First-principles data

BaTeS3 in Pnma, No. 62 / phonons at Γ and the response to a field (r2SCAN) / static permittivity, as AMSET was given it: 14.4 / polar phonon's effective energy: 18 meV